DFT results

compound, space group, measured, functional, remark, E_f [eV atom⁻¹]
δ-tantalum mononitride, "Fm-3m, cubic", TaN (phase not stated): formation enthalpy = -1.26 eV/atom (298 K), SevenNet-0 (machine-learned potential), -, -0.90
tetragonal pentamolybdenum trisilicide, -, formation enthalpy = -0.36318 eV/atom, r2SCAN meta-GGA, -, -0.40
SnGe3S4, "Cmmm, orthorhombic", -, PET-OMat-S (machine-learned potential), -, -0.25
In2PAs, "Pca2_1, orthorhombic", -, DFT (PBE), -, -0.11
Ag4SnSe2S2, "P-42_1m, tetragonal", -, DFT-LDA, -, -0.04
Mg2SnTiO6 (magnesium tin titanium oxide), "P4/mmm, tetragonal", -, DFT (PBEsol), -, -2.06
TiWN2, P3m1, -, rSCAN, doubtful: it includes the strain energy of another functional's geometry, -0.92
AgCuAuSn, F-43m, -, MACE-MPA-0 (machine-learned potential), -, 0.04
LaYAl2O6 (lanthanum yttrium aluminum oxide), "P-3m1, trigonal", -, SevenNet-0 (machine-learned potential), -, -3.18
lanthanum scandate, "P-3m1, trigonal", -, DFT (PBEsol), doubtful: it includes the strain energy of another functional's geometry, -3.39
Mo3VS4Se4, "P3m1, trigonal", -, MACE-MPA-0 (machine-learned potential), doubtful: it includes the strain energy of another functional's geometry, -0.73
CaHfSb2S2, "P4mm, tetragonal", -, DFT (PBE), -, -0.96
PbGe (lead germanide), "I-4m2, tetragonal", -, DFT-LDA, doubtful: it includes the strain energy of another functional's geometry, 0.29
TiSi2O6, "C222, orthorhombic", -, PW91, doubtful: it includes the strain energy of another functional's geometry, -2.88
HfW2Si6, C222, -, PET-OMAD-S (machine-learned potential), -, -0.44
Pt3Zn3AlSn intermetallic, "Amm2, orthorhombic", -, MACE-MPA-0 (machine-learned potential), -, -0.42
Ga4P2AsSb, Pm, -, PET-OMat-S+D3(BJ) (machine-learned potential), -, -0.24
In4P2AsSb, "R3m, rhombohedral", -, DFT (PBE), -, -0.17
IrCuAl2 intermetallic, "P4/mmm, tetragonal", -, DFT (PBE), -, -0.56
NaLiBi2O6 (sodium lithium bismuth oxide), "R32, rhombohedral", -, DFT (PBEsol), -, -1.21
Sn4Ge3Si3, R3m, -, DFT (PBEsol), -, 0.12
NbTaSi2 (niobium tantalum silicide), "Immm, orthorhombic", -, DFT (PBE), doubtful: it includes the strain energy of another functional's geometry, -0.27
HgCo2O3, Cm, -, DFT (PBE), -, -0.55
Al3GaH12 (aluminum gallium hydride), "R-3m, rhombohedral", -, PBEsol+D3, -, 0.05